First-principles data

Calculations on Ru(tmm)(CO)3 adsorbed on Ru(0001) (tmm: trimethylenemethane) with rev-vdW-DF2 (remark: this method missed its lab check; some starts fell apart, so it may be short-lived) yield a binding energy to the surface (negative if bound) of -3.40 eV and a formation energy relative to Ru(s), CH4(g), H2O(g) and H2(g) of 6.87 eV.

With B2GP-PLYP-D3(BJ)//ωB97X-D3(BJ), we obtain for the gas-phase dissociative electron attachment e⁻ + BMe3(NCMe) → BMe2(NCMe)⁻ + CH3 (NCMe: acetonitrile) (remark: not checked against measurements) a 0 K thermochemical threshold energy of 1.88 eV.

With a collision-limit estimate on PBE0-D3(BJ), we obtain for the gas-phase reaction [Ge(NEtMe)2]2 → 2 Ge(NEtMe)2 (remark: not checked against measurements; at the collision or kT/h limit) a maximum possible log10 k∞ at 300 °C, k∞ in s⁻¹ of 13.1.

With HSE, we obtain for Cu_{Si} in quartz (silica) (space group P3_221) (charge -2, spin 1/2, about C2 symmetry, nucleus: Si with 4 O at 1.59 to 1.62 Å, 5.94 Å from the atom with the most spin, mean of 2 alike) (remark: the isotropic part lacks core polarization) a weakest principal silicon-29 hyperfine coupling of -0.45 MHz, a ²⁹Si hyperfine parameter A_2 (principal values ordered by magnitude) of -0.47 MHz and a ²⁹Si HF tensor principal value A_ii (largest in magnitude) of -0.79 MHz.

With rev-vdW-DF2//r2SCAN+rVV10, we obtain for an inhibitor layer of 1-hexyne (bound by BuCCH → C6H9* + ½ H2) on TiN (100), bare (1.78 nm² cell) (remark: r2SCAN+rVV10 missed its lab check on layers' densities and losses; its electronic state is in doubt; the full layer is unfavourable at 200 °C and 100 Pa) a coverage-dependent reaction energy per added molecule (5 to 5.6 molecules per nm²) of -0.41 eV and a coverage-dependent reaction energy per added molecule (5.6 to 6.2 molecules per nm²) of 0.38 eV.

With optB88-vdW//rev-vdW-DF2, we obtain for Si(CH3)2(OC(CH3)(CHC(CH3)(O))) adsorbed on Ni(111) (remark: the same calculation in rev-vdW-DF2 missed its lab check) a formation energy relative to CH4(g), H2O(g), SiH4(g) and H2(g) of 3.04 eV.

With binary-encounter-Bethe (BEB) theory on Hartree-Fock orbitals with an ωB97M-V threshold, we obtain for gaseous MoO2Cl(NEt2) (name: chloro(diethylamido)dioxomolybdenum) (remark: not checked against measurements; Hartree-Fock's electronic state may differ from DFT's) a peak total electron-impact ionisation cross-section of 20.7 Å² and an electron ionization (EI) cross-section peak energy of 84 eV.

Calculations on La on C's site in 4H-SiC (space group P63mc) (on the 2b site with 4 Si neighbours at a mean 1.88 Å, in the growth that favours it most, with chemical potentials relative to the elements of -1.03 eV for La and -0.01 eV for C) with r2SCAN with HSE06 band edges (remark: not converged with the cell's size; the defect may not keep this charge in a larger cell; an unsure finite-size correction; not checked against measurements) yield a formation energy E_f of the defect with charge +6 for a Fermi level at the top of the valence band of 8.05 eV.

Calculations on pyridine adsorbed on chlorinated rutile TiO2(110), with 2.6 terminal Cl and 2.6 bridging Cl per nm² (coverage 0.87 per nm², intact) with ωB97M-V//r2SCAN+rVV10 (remark: not checked against measurements; depends on the slab's thickness) yield a ΔE_ads (negative means binding) of -1.67 eV.

With r2SCAN on r2SCAN+rVV10 geometries, we obtain for the reaction Zr-O + H2O → Zr-OH + H-O of one molecule with one Zr-O bond in amorphous Zr2Al2O7 (at one 2.18 Å bond picked for a low transition state, with the attacked Zr bonded to 6 O, and the leaving O to 3 Zr at angles of 104° and 133° to the bond) (remark: barely checked against measurements; a learned potential made the glass; other bonds change too; probably about 0.2 eV too low, to judge by coupled cluster on molecules; the search is unsure in glasses with a metal; includes the molecule's move from another atom, where it may react more easily; next to no barrier is left with zero-point energy; the attacked bond doesn't fully break; a higher saddle may lie on the way) a reaction barrier measured from the molecule's most stable state beside the bond of 0.01 eV.

With rev-vdW-DF2, we obtain for an atomic O adlayer on N-terminated ε-TaN(10-11) (1.12 nm² cell) (remark: the surface itself rearranges) a Φ at 7.1 adsorbates per nm² of 5.10 eV, a layer-averaged Bader charge of the adsorbates at a surface density of 7.1 nm⁻² of -1.14 e, a Φ at 10.7 adsorbates per nm² of 5.67 eV and a layer-averaged Bader charge of the adsorbates at a surface density of 10.7 nm⁻² of -1.08 e.

With RPBE + harmonic transition-state theory on rescaled r2SCAN geometries and vibrations, we obtain for O migration by the interstitial mechanism in Rh (space group Fm-3m) (under 1 bar of O2, as if the solution stayed dilute and no compound formed) (remark: the same calculation in r2SCAN missed its lab check on diffusivities) a common logarithm of the permeability coefficient in atoms per metre per second at 100 °C of -20.2, a common logarithm of the permeability coefficient in atoms per metre per second at 400 °C of -3.2 and a common logarithm of the permeability coefficient in atoms per metre per second at 800 °C of 4.7.

Calculations on La/Nb co-doped tetragonal HfO2 (P42/nmc) with 3.12% La and 3.12% Nb on the cation sites (stress-free, one quasi-random Hf30LaNbO64 cell) with r2SCAN+rVV10 (remark: the tetragonal cell is distorted, and is tetragonal only on average) yield a Bader charge of La (average) of 2.15 e, a Bader charge of Hf (average) of 2.74 e, a Bader charge of Nb (average) of 2.84 e and a Bader charge of O (average) of -1.36 e.

Calculations on a surface Si atom (bonded to 3 Co and 2 Si, and to O of the adsorbate; level with the adsorbate-free surface's top heavy atom) beside reacted CF3COOH (split into OH (on Co and Si) and C2F3O (on Co and Si)) on clean Si-Co-Si trilayer-terminated CoSi2(111) (coverage 0.91 per nm²) with r2SCAN on r2SCAN+rVV10 geometries (remark: other products may be lower) yield a ground-state Bader charge of Si of 1.27 e and a Q_Bader of Si (final state, incl. core-hole charge) of 0.40 e.

Calculations on interstitial Fe in monoclinic HfO2 (space group P21/c) (charge +1, spin 3/2, about Ci symmetry, nucleus: Hf with 7 O at 2.03 to 2.26 Å, 4.68 Å from the atom with the most spin, mean of 2 alike) with DD-PBE0 on HSE06 geometries (remark: hardly checked against measurements for such a metal; the isotropic part lacks core polarization) yield an A_iso(¹⁷⁷Hf) of 0.78 MHz and a ¹⁷⁷Hf anisotropic hyperfine parameter b (A∥ = a + 2b) of 0.13 MHz.

With GGA-PBEsol, we obtain for Y-doped monoclinic HfO2 (P21/c) with Y on 18.8% of cation sites and charge-compensating vacancies on 4.69% of O sites (stress-free, one quasi-random Hf26Y6O61 cell) (remark: not checked against measurements) a mean high-frequency relative permittivity of 4.73.

With rev-vdW-DF2//r2SCAN+rVV10, we obtain for the etch step (*N)2(*NH)Si(NH2) + SF4(g) → (*N)2(*NH)SiF + SF3(NH2)(g) (SF4 replacing NH2) on NH2/NH-terminated β-Si3N4(0001) (6.0 and 6.0 nm⁻², respectively) (1.50 nm² cell) (remark: not checked against measurements) an adsorption energy E_ads prior to reaction, with negative values for exothermic adsorption of -0.63 eV, an overall reaction energy, separated reactants to separated products of -1.43 eV, a ΔE from separated reactants to adsorbed products, prior to desorption of -2.11 eV and an E_des of the gaseous product of 0.68 eV.

Calculations on Sc solute substituting for W at the screw dislocation with Burgers vector 1/2⟨111⟩ in tungsten (space group Im-3m) (Burgers vector 1/2⟨111⟩, line along ⟨111⟩, one defect per 8.2 Å of line) with r2SCAN on PBEsol geometries (remark: this method missed its lab check) yield a defect–dislocation interaction energy, with attraction counted as positive of 0.23 eV.

Calculations on a C atom (in C5H5; bonded to H and 2 C, and to Co of the surface; one of 5 alike) of reacted MgCp2 (split into C5H5Mg (on Co) and C5H5 (on Co)) on bare Co(0001) (coverage 1.19 per nm²) with r2SCAN on r2SCAN+rVV10 geometries (remark: other products may be lower) yield a ground-state Bader charge of C of -0.15 e, a Q_Bader of C (final state, incl. core-hole charge) of -1.21 e, a screening electrons gained by the adsorbate with the core hole (Bader count, which overstates charge transfer) of 0.82 and a range of initial-state C 1s core-level shifts among like atoms (max − min) of 0.39 eV.

With r²SCAN, we obtain for an In atom (bonded to 6 O at 2.09 to 2.34 Å) in amorphous In-Ga-Zn oxide (In:Ga:Zn = 1:1:2) (defect-free, quenched sample 1) (remark: such values missed their lab check, which had only other elements; a learned potential made the glass) a ¹¹⁵In C_Q of -146 MHz and a quadrupole asymmetry parameter η of 0.82.

With HSE06-D3(BJ)//r2SCAN+rVV10, we obtain for the reaction Mg(C5H5)2(g) + NH2* → NH(MgC5H5)* + C5H6(g) (exchange with a surface group; the two bonds swap partners) at a surface Ga atom on otherwise adsorbate-free In0.25Ga0.75N(10-10) surface (a neighbouring N bears H, 1.39 nm² cell) (remark: not checked against measurements; a higher saddle may lie on the way; a lower path may exist; one random arrangement of the alloy; the saddle covers only a later part of the step) an effective energy barrier including the desorption step (largest climb from any state to any later state) of 2.50 eV.

Calculations on the reaction AlI3* → AlI2* + I* on Al/Sc-terminated Al3Sc(111) with rev-vdW-DF2 yield an Al-I bond length in the transition state (breaking bond) of 3.14 Å, a ν‡ (magnitude of the imaginary frequency, fixed slab) of 25 cm-1, a q_Bader(ads) at the TS of -0.98 e and a ZPVE correction to the forward barrier height of 0.00 eV.

Calculations on a Zn atom (neighbours O at 1.89, 1.95 and 2.05 Å; H at 1.67 Å; nearest metal In at 2.91 Å; 1.67 Å from the defect) at interstitial H (charge -1; as H on metal; nearest metals Zn at 1.7 Å, Zn at 1.8 Å, In at 2.6 Å, In at 2.9 Å and Ga at 3.0 Å) in amorphous In-Ga-Zn oxide (In:Ga:Zn = 5:1:6) with LAK ΔSCF on r2SCAN geometries (remark: not checked against measurements; a learned potential made the glass; usually not the lowest form at this charge; without the cell's charged background, about 0.2 eV higher per unit of positive charge) yield a ΔBE(Zn 2p) relative to the Zn mean in the defect-free film of 0.04 eV.

With ωB97M-V/SMD//B3LYP-D4, we obtain for the aqueous cleavage of the Sn-O bond of Sn(OH)3-OIn(OH)2(H2O) (a cluster model of an oxide of In, Ga, Zn or Sn, such as IGZO or ITO) by H3PO4 (3 further explicit waters, etchant at 1 mol/L, a path on which the metal first binds the new group) (remark: this method missed its lab check; includes the metal's uptake of water; the metal may hold too few waters; forms with a further bridge, which can be much lower, were left out) a Gibbs energy ΔG of the post-reactive complex relative to the reactants at infinite separation (25 °C) of -92.0 kJ/mol.